DFT results

Cu₅Sn₂ (space group P4/mmm)
functional: OFR2
remark: doubtful: it includes the strain energy of another functional's geometry
ΔEf: 0.12 eV atom⁻¹

CsVTe₃ (space group C222₁)
functional: PBEsol
ΔEf: -0.57 eV atom⁻¹